First-principles data

| Crystal | Space group | Method | Result |
|---|---|---|---|
| La3Ag2Zn2Si4 | Immm | DFT (r2SCAN) | ω_p 2.62 eV; rms Fermi velocity ⟨v_F²⟩^(1/2) 3.73 ×10⁵ m/s; ρ·λ 29.7 ×10⁻¹⁶ Ω m²; minimum plasma frequency 1.79 eV; max. plasma freq. 2.98 eV; ρλ product along the best axis 22.0 ×10⁻¹⁶ Ω m² |
| La3PS2 | P-3m1 | r²SCAN+rVV10 | ω_p 4.39 eV; rms Fermi velocity ⟨v_F²⟩^(1/2) 6.81 ×10⁵ m/s; ρ·λ 18.2 ×10⁻¹⁶ Ω m²; minimum plasma frequency 4.35 eV; max. plasma freq. 4.47 eV; ρλ product along the best axis 18.2 ×10⁻¹⁶ Ω m² |
| La4Cu | I4/m | DFT (r2SCAN) | atomic volume 32.7 Å3/atom |
| V7Ga | I4/mmm | DFT (r2SCAN) | orbital-resolved DOS at E_F for V 3d (eV⁻¹ per V atom) 0.78; orbital-resolved DOS at E_F for Ga 4s (eV⁻¹ per Ga atom) 0.019; orbital-resolved DOS at E_F for Ga 4p (eV⁻¹ per Ga atom) 0.24 |